Computed values

| Compound | Symmetry | System | Method | Remark | Result | measured |
|---|---|---|---|---|---|---|
| tetragonal Nb4RuMo3 | P4/mmm | - | HSE06 hybrid DFT | doubtful: it includes the strain energy of another functional's geometry | formation enthalpy -0.24 eV per atom | - |
| monoclinic scandium(III) sulfide | C2/m | - | DFT (PBEsol) | without LO-TO splitting | highest optical phonon frequency at Γ 352 cm^-1 | - |
| GaAl5N6 | P3m1 | -2% uniaxial strain along [0001] | r2SCAN meta-GGA | - | average lateral strain 0.326 % | - |
| cubic sodium hexafluorotantalate | Fm-3m | - | DFT (PBEsol) | - | shear modulus (VRH average) 10.01 GPa; isotropic Young's modulus in the Voigt–Reuss–Hill (VRH) scheme 26.38 GPa; elastic stiffness constant C11 60.57 GPa; elastic stiffness constant C12 5.95 GPa; elastic stiffness constant C44 4.31 GPa | - |
| anticotunnite lithium oxide | - | -0.5% uniaxial strain parallel to [010] | r2SCAN meta-GGA | - | lattice parameter a 5.057 Å; lattice constant b 3.074 Å; c 5.818 Å; density ρ 2.194 g/cm³; mean nearest-neighbour distance 1.937 Å; shortest O nearest-neighbour distance 1.933 Å | unstrained Li2O (fluorite, Fm-3m): density 2.01 g/cm³ (X-ray) |
| hexagonal CsSrCO3F | P-6m2 | under biaxial strain of +1.5% in the (11-20) plane | DFT (PBEsol) | - | lowest q = 0 optical phonon frequency ν_opt (minus sign if imaginary) 82.88 cm^-1; average ε∞ 2.579; polarization-averaged long-wavelength refractive index 1.606 | - |
| hexagonal HfWSe2Te2 | P-6m2 | - | rVV10 | without LO-TO splitting | highest optical phonon frequency at Γ 260 cm^-1 | - |
| tetragonal ordered MgSn0.5Si0.5N2 | I-42m | under an applied pressure of 8 GPa | r2SCAN meta-GGA | - | static dielectric constant ε0 8.5 | - |
| tetragonal NaSbW2O8 | I-4 | - | r2SCAN meta-GGA | - | formation enthalpy -2.08 eV per atom | - |
| Sr2CN2F2 | P-3m1 | - | GLLB-SC | - | effective mass of electrons 0.66 mₑ | - |
| rhombohedral W2TaVC4 | R-3m | - | MACE-MPA-0 (machine-learned potential) | - | mean atomic volume 10.2 Å³/atom | - |
| orthorhombic SnCGeSi5 | Pmm2 | - | DFT (PBEsol) | - | mean atomic volume 18.9 Å³/atom | - |
| Tl2ZrBr6 | R-3 | - | DFT-LDA | - | formation enthalpy -1.44 eV per atom | - |
| cubic Ba2RuH6 | Fm-3m | - | HSE06 hybrid DFT | - | lattice parameter a 8.010 Å; density ρ 4.935 g/cm³; mean nearest-neighbour distance 1.975 Å | - |
| MgLaNi2Zn2 | P-3m1 | - | SevenNet-0 (machine-learned potential) | - | elastic stiffness constant C44 18.51 GPa; ν (Hill average) 0.383; aggregate compressional wave velocity VP 3.936 km s⁻¹; aggregate shear-wave velocity VS 1.715 km s⁻¹; elastic Debye temperature θD 220.6 K | - |
| triclinic calcium pyrotantalate | P-1 | - | PBEsol+U | - | theoretical band gap 4.14 eV | - |
| tetragonal ordered Sr0.25Ca0.75S | P4/mmm | +1.5% uniaxial strain parallel to [110] | DFT-LDA | - | mean atomic volume 23.0 Å³/atom | - |
| B3PAsSb | Imm2 | at 3 GPa | PET-MAD-S 1.6 (machine-learned potential) | - | mean atomic volume 14.0 Å³/atom | - |
| LaNiZnGe2 | I-4m2 | - | DFT (PBEsol) | - | lowest q = 0 optical phonon frequency ν_opt (minus sign if imaginary) 43.46 cm^-1; phonon-limited basal-plane resistivity at 300 K 22.30 micro-ohm cm; phonon-limited resistivity along the c axis at 300 K 29.30 micro-ohm cm; dimensionless electron–phonon coupling λel-ph 0.301; mean free path of electrons at 300 K 8.921 nm | - |
| monoclinic ordered AuTe0.5S1.5 | Cc | - | r2SCAN meta-GGA | - | lowest q = 0 optical phonon frequency ν_opt (minus sign if imaginary) 30.50 cm^-1; average ε∞ 7.762; polarization-averaged long-wavelength refractive index 2.786 | - |
| hexagonal boron phosphide | P63/mmc | under an applied pressure of 2 GPa | r2SCAN meta-GGA | - | lattice parameter a 3.050 Å; c 5.061 Å; density ρ 3.404 g/cm³; mean nearest-neighbour distance 2.168 Å; average of the 6 shortest interatomic distances from the B site 2.168 Å | BP (sphalerite, F-43m) at ambient pressure: density 2.9 g/cm³ (low-temperature form) |
| Na2HgGeSe4 | I-42m | - | PET-OMAD-S (machine-learned potential) | - | shear modulus (VRH average) 11.03 GPa; isotropic Young's modulus in the Voigt–Reuss–Hill (VRH) scheme 29.30 GPa; elastic stiffness constant C11 37.74 GPa; elastic stiffness constant C12 25.98 GPa; elastic stiffness constant C13 13.76 GPa; elastic stiffness constant C33 78.80 GPa | - |
| Pb4S6SeTe | R3m | - | DFT (PBEsol) | - | formation enthalpy -0.13 eV per atom | - |
| tetragonal ordered Zn2Se0.5S0.5Po | I-4 | - | r2SCAN+SOC | - | theoretical band gap 0.44 eV | - |
| K2InH5 | P4/mmm | - | r2SCAN meta-GGA | - | static dielectric constant ε0 10.1 | - |
| alpha-tin monosulfide | Pnma | - | r2SCAN meta-GGA | - | maximum first-shell bond length around sulfur 2.642 Å | - |
| tetragonal PdIrGe | P4/nmm | - | SCAN | - | density of states within about 0.2 eV of the Fermi energy 0.628 states/eV per atom | - |
| monoclinic Ca4Cl5F3 | Pm | - | r2SCAN meta-GGA | - | density ρ 2.783 g/cm³; mean nearest-neighbour distance 2.507 Å; lattice parameter a 6.890 Å; lattice constant b 3.894 Å; cell angle beta (conventional cell) 102.7 deg; mean bond length at the F site for 3-fold coordination 2.385 Å | - |
| monoclinic ordered YScSe1.5S0.5 | Pm | - | r2SCAN meta-GGA | - | mean atomic volume 21.6 Å³/atom | - |
| tetragonal NbPd2Al3 | P4/mmm | - | PET-OMAD-S (machine-learned potential) | without LO-TO splitting | highest optical phonon frequency at Γ 316 cm^-1 | - |
| monoclinic ordered In0.25Ga0.75P | Pm | - | r2SCAN+D3(BJ)-ATM | - | theoretical band gap 1.45 eV | - |
| tetragonal ZrSnTe4 | I-4 | - | LMBJ | - | direction-averaged hole mass mh (harmonic mean) 0.620 mₑ | - |